DFT results

Compound; Case; Theory; Remark; Core-level Al 2p3/2 binding energy (from the vacuum level of the adsorbate-free surface, calibrated to one measured line) [eV]
bare alpha-Al2O3 (0001); "surface Al atom (bonded to 3 O, and to C of the adsorbate; 0.3 Å above the adsorbate-free surface's top heavy atom) beside intact adsorbed benzene, coverage 0.73 × 10¹⁴ cm⁻²"; r²SCAN ΔSCF on r²SCAN+rVV10 geometries; its calibration, in a metal, may not carry over; 78.55